DFT (r2SCAN) run on BaP2 [No. 14] finished: density ρ = 4.06 g/cm^3, energy above the convex hull of competing phases = -5 meV/atom, atomization energy per atom = 3.94 eV/atom
hybrid DFT (HSE06) run on BaCdSiSe4 [No. 40] finished: total magnetic moment per atom = 0.00 μ_B/atom
hybrid DFT (HSE06) run on Ag2MgSiSe4 [I-42m] finished: calculated minimum vertical gap between the valence and conduction bands = 1.86 eV
DFT (r2SCAN) run on Ca2ZnP2 [No. 36] finished: cell volume per atom = 21.9 Å³/atom
r²SCAN+rVV10 run on Y2Zr3Si4 [No. 92] finished: incompressibility = 118 GPa
r²SCAN+rVV10 run on MgZn2Sb2 [No. 164], NSP calculation finished: density ρ = 5.73 g/cm^3, atomization energy per atom = 2.33 eV/atom, total DOS at the Fermi energy = 0.114 per eV per atom
r²SCAN+rVV10 run on CsI7 [Cmcm] finished: density ρ = 4.22 g/cm^3, energy above the convex hull of competing phases = 99 meV/atom, atomization energy per atom = 1.75 eV/atom
DFT (r2SCAN) run on NbSi2 [Cmcm] finished: density ρ = 5.50 g/cm^3, atomization energy per atom = 5.65 eV/atom, total DOS at the Fermi energy = 0.384 per eV per atom [experiment: NbSi2 (C40, P6222): density 5.66 g/cm³]
DFT (r2SCAN) run on Ag24P36H [No. 12] (remark: the magnetic order is undecided) finished: total magnetic moment per atom = 0.02 μ_B/atom
r²SCAN+U run on BaTi4O6 [P4/mmm] finished: E_form = -2.93 eV/atom
DFT (r2SCAN) run on SmIr3P [No. 107] (remark: 4f moments left out) finished: total magnetic moment per atom = 0.00 μ_B/atom
DFT (r2SCAN) run on Ta3W13 [No. 38] finished: E_ads(H) from r2SCAN = -1.06 eV, E_ads(Cl) from r2SCAN = -2.33 eV, hydrogen adsorption energy minus chlorine adsorption energy with the r2SCAN meta-GGA functional = 1.27 eV
DFT (r2SCAN) run on Li5FePd6 [No. 71] finished: modulus of rigidity = 41 GPa, E-modulus = 108 GPa
r²SCAN+rVV10 run on grumiplucite (Bi2HgS4) [C2/m] finished: hydrogenic acceptor level depth E_A − E_V = 7.4 meV, orbit radius of an acceptor-bound hole in the hydrogenic model = 25.6 Å, hydrogenic donor binding energy = 3.2 meV, a_B* of a hydrogen-like donor = 59.8 Å, ε_static (point-charge screening) = 38.3
r²SCAN+rVV10 run on CdZn2Te2Se [No. 9], (010) surface plane finished: semi-local DFT ionization potential (IP) = 5.44 eV, χ (semilocal DFT) = 3.95 eV
DFT (r2SCAN) run on U2Ru6B [No. 225] finished: cell volume per atom = 14.7 Å³/atom
r²SCAN+U+rVV10 run on NaNiIO6 [No. 149] finished: modulus of rigidity = 44 GPa, E-modulus = 111 GPa
DFT (r2SCAN) run on Pd5Al2Si [Pbam], interstitial H finished: binding energy of a single interstitial H atom = -0.85 eV, effective volume of one added hydrogen atom = 6.4 Å^3, change in the cell's net magnetic moment due to a single hydrogen interstitial = 0.00 μB
DFT (r2SCAN) run on Ca7Zr8Ge(BO3)16 [No. 146], (10-14) surface plane finished: surface formation energy = 0.89 J/m²
DFT (r2SCAN) run on SrSiTeO6 [No. 149] finished: calculated minimum vertical gap between the valence and conduction bands = 4.50 eV
DFT (r2SCAN) run on Ag7In(P2O7)4 [C2] finished: cell volume per atom = 12.5 Å³/atom
DFT (r2SCAN) run on W2Al [No. 136], (221) surface plane finished: surface formation energy = 2.95 J/m²
DFT (r2SCAN) run on TiNb2O6 [P321], neutral O vacancy finished: ΔM_tot per vacancy = -4.07 μB
DFT (r2SCAN) run on Ti5Al2Sn [No. 69] finished: incompressibility = 113 GPa